Computed values

gas-phase reaction Si(iBu)F3 → SiF3 + iBu
functional: a collision-limit estimate on CCSD(T)//PBE0-D3(BJ)
remark: not checked against measurements
log10 k_∞ (s⁻¹), upper bound, 200 °C: -25.7
log10 k_∞ (s⁻¹), upper bound, 300 °C: -17.8
log10 k_∞ (s⁻¹), upper bound, 400 °C: -12.2

the gas-phase reaction WOF4(NMe3) → WOF4 + NMe3
functional: a collision-limit estimate on ωB97M-V//PBE0-D3(BJ)
remark: not checked against measurements
log10 k_∞ (s⁻¹), upper bound, 200 °C: 5.8
log10 k_∞ (s⁻¹), upper bound, 300 °C: 7.9
log10 k_∞ (s⁻¹), upper bound, 400 °C: 9.4

the gas-phase reaction S(OH) → S + OH
functional: a collision-limit estimate on ωB97M-V//PBE0-D3(BJ)
remark: not checked against measurements
log10 k_∞ (s⁻¹), upper bound, 200 °C: -20.4
log10 k_∞ (s⁻¹), upper bound, 300 °C: -14.0
log10 k_∞ (s⁻¹), upper bound, 400 °C: -9.5

gas-phase reaction PH2(NHMe) → PH2 + NHMe
functional: a collision-limit estimate on PBE0-D3(BJ)
remark: not checked against measurements
log10 k_∞ (s⁻¹), upper bound, 200 °C: -13.6
log10 k_∞ (s⁻¹), upper bound, 300 °C: -8.0
log10 k_∞ (s⁻¹), upper bound, 400 °C: -4.1

gas-phase reaction Ru(hfac)2(CO)2 → Ru(hfac)2(CO) + CO, hfac: hexafluoroacetylacetonato
functional: a collision-limit estimate on ωB97M(2)//PBE0-D3(BJ)
remark: not checked against measurements
log10 k_∞ (s⁻¹), upper bound, 200 °C: -1.9
log10 k_∞ (s⁻¹), upper bound, 300 °C: 1.6
log10 k_∞ (s⁻¹), upper bound, 400 °C: 4.0

gas-phase reaction BiH2(tBu) → BiH2 + tBu
functional: a collision-limit estimate on r2SCAN-D4//PBE0-D3(BJ)
remark: not checked against measurements
log10 k_∞ (s⁻¹), upper bound, 200 °C: 2.8
log10 k_∞ (s⁻¹), upper bound, 300 °C: 5.5
log10 k_∞ (s⁻¹), upper bound, 400 °C: 7.5

the gas-phase reaction ReBr3 → ReBr2 + Br
functional: a collision-limit estimate on ωB97M-V//PBE0-D3(BJ)
remark: not checked against measurements
log10 k_∞ (s⁻¹), upper bound, 200 °C: -12.2
log10 k_∞ (s⁻¹), upper bound, 300 °C: -7.4
log10 k_∞ (s⁻¹), upper bound, 400 °C: -4.0

gas-phase reaction In(thd) → In + thd, thd: 2,2,6,6-tetramethyl-3,5-heptanedionato
functional: a collision-limit estimate on ωB97M-V//PBE0-D3(BJ)
remark: not checked against measurements; spin-orbit coupling is treated only roughly
log10 k_∞ (s⁻¹), upper bound, 200 °C: -24.2
log10 k_∞ (s⁻¹), upper bound, 300 °C: -16.9
log10 k_∞ (s⁻¹), upper bound, 400 °C: -11.7

gas-phase reaction Hf(NMe2)3(OAc) → Hf(NMe2)3 + OAc
functional: a collision-limit estimate on ωB97M-V//PBE0-D3(BJ)
remark: not checked against measurements; the functionals disagree widely
log10 k_∞ (s⁻¹), upper bound, 200 °C: -44.1
log10 k_∞ (s⁻¹), upper bound, 300 °C: -32.9
log10 k_∞ (s⁻¹), upper bound, 400 °C: -25.1

gas-phase reaction ScBr3 → ScBr2 + Br
functional: a collision-limit estimate on CCSD(T)//PBE0-D3(BJ)
remark: not checked against measurements; the program warned about an electronic state
log10 k_∞ (s⁻¹), upper bound, 200 °C: -32.9
log10 k_∞ (s⁻¹), upper bound, 300 °C: -24.2
log10 k_∞ (s⁻¹), upper bound, 400 °C: -18.1

gas-phase reaction SeMe(iBu) → SeMe + iBu
functional: a collision-limit estimate on ωB97M-V//PBE0-D3(BJ)
remark: not checked against measurements
log10 k_∞ (s⁻¹), upper bound, 200 °C: -9.1
log10 k_∞ (s⁻¹), upper bound, 300 °C: -4.1
log10 k_∞ (s⁻¹), upper bound, 400 °C: -0.7

gas-phase reaction WF2(OH)4 → WF(OH)4 + F
functional: a collision-limit estimate on CCSD(T)//PBE0-D3(BJ)
remark: not checked against measurements
log10 k_∞ (s⁻¹), upper bound, 200 °C: -32.4
log10 k_∞ (s⁻¹), upper bound, 300 °C: -23.9
log10 k_∞ (s⁻¹), upper bound, 400 °C: -17.9

gas-phase reaction GeCl3(NHMe) → GeCl3 + NHMe
functional: a collision-limit estimate on ωB97M-V//PBE0-D3(BJ)
remark: not checked against measurements
log10 k_∞ (s⁻¹), upper bound, 200 °C: -16.4
log10 k_∞ (s⁻¹), upper bound, 300 °C: -10.2
log10 k_∞ (s⁻¹), upper bound, 400 °C: -5.9

gas-phase reaction Sr(nacnac)2 → Sr(nacnac) + nacnac, nacnac: N,N'-dimethyl-2,4-pentanediiminato
functional: a collision-limit estimate on ωB97M-V//PBE0-D3(BJ)
remark: not checked against measurements
log10 k_∞ (s⁻¹), upper bound, 200 °C: -23.1
log10 k_∞ (s⁻¹), upper bound, 300 °C: -15.5
log10 k_∞ (s⁻¹), upper bound, 400 °C: -10.1

gas-phase reaction Cd(OEt)2 → Cd(OEt) + OEt
functional: a collision-limit estimate on CCSD(T)//PBE0-D3(BJ)
remark: not checked against measurements
log10 k_∞ (s⁻¹), upper bound, 200 °C: -11.9
log10 k_∞ (s⁻¹), upper bound, 300 °C: -6.2
log10 k_∞ (s⁻¹), upper bound, 400 °C: -2.3

the gas-phase reaction Sn(iPrCp)2 → Sn(iPrCp) + iPrCp
functional: a collision-limit estimate on ωB97M(2)//PBE0-D3(BJ)
remark: not checked against measurements
log10 k_∞ (s⁻¹), upper bound, 200 °C: -9.8
log10 k_∞ (s⁻¹), upper bound, 300 °C: -4.4
log10 k_∞ (s⁻¹), upper bound, 400 °C: -0.5

gas-phase reaction RuO4 → RuO3 + O
functional: a collision-limit estimate on PBE0-D3(BJ)
remark: not checked against measurements
log10 k_∞ (s⁻¹), upper bound, 200 °C: -22.7
log10 k_∞ (s⁻¹), upper bound, 300 °C: -15.6
log10 k_∞ (s⁻¹), upper bound, 400 °C: -10.6

gas-phase reaction AlEt2Cl → AlEtCl + Et
functional: a collision-limit estimate on ωB97M-V//PBE0-D3(BJ)
remark: not checked against measurements
log10 k_∞ (s⁻¹), upper bound, 200 °C: -15.9
log10 k_∞ (s⁻¹), upper bound, 300 °C: -9.6
log10 k_∞ (s⁻¹), upper bound, 400 °C: -5.1

gas-phase reaction WO2(OiPr)2 → WO2(OiPr) + OiPr
functional: a collision-limit estimate on ωB97M-V//PBE0-D3(BJ)
remark: not checked against measurements
log10 k_∞ (s⁻¹), upper bound, 200 °C: -29.0
log10 k_∞ (s⁻¹), upper bound, 300 °C: -20.3
log10 k_∞ (s⁻¹), upper bound, 400 °C: -14.2

gas-phase reaction HfCl3(NH2) → HfCl3 + NH2
functional: a collision-limit estimate on r2SCAN-D4//PBE0-D3(BJ)
remark: not checked against measurements
log10 k_∞ (s⁻¹), upper bound, 200 °C: -30.3
log10 k_∞ (s⁻¹), upper bound, 300 °C: -22.1
log10 k_∞ (s⁻¹), upper bound, 400 °C: -16.3

gas-phase reaction SiF(NMe2)3 → Si(NMe2)3 + F
functional: a collision-limit estimate on PBE0-D3(BJ)
remark: not checked against measurements
log10 k_∞ (s⁻¹), upper bound, 200 °C: -54.2
log10 k_∞ (s⁻¹), upper bound, 300 °C: -41.6
log10 k_∞ (s⁻¹), upper bound, 400 °C: -32.8

the gas-phase reaction SiCl3I → SiCl3 + I
functional: a collision-limit estimate on PBE0-D3(BJ)
remark: not checked against measurements
log10 k_∞ (s⁻¹), upper bound, 200 °C: -15.4
log10 k_∞ (s⁻¹), upper bound, 300 °C: -9.8
log10 k_∞ (s⁻¹), upper bound, 400 °C: -5.8

gas-phase reaction [LaMe3]2 → 2 LaMe3
functional: a collision-limit estimate on ωB97M(2)//PBE0-D3(BJ)
remark: not checked against measurements
log10 k_∞ (s⁻¹), upper bound, 200 °C: -6.9
log10 k_∞ (s⁻¹), upper bound, 300 °C: -2.4
log10 k_∞ (s⁻¹), upper bound, 400 °C: 0.7

gas-phase reaction AuMe(C2Me2) → AuMe + butyne, C2Me2: 2-butyne, butyne: 2-butyne
functional: a collision-limit estimate on ωB97M(2)//PBE0-D3(BJ)
remark: not checked against measurements
log10 k_∞ (s⁻¹), upper bound, 200 °C: 3.1
log10 k_∞ (s⁻¹), upper bound, 300 °C: 5.5
log10 k_∞ (s⁻¹), upper bound, 400 °C: 7.1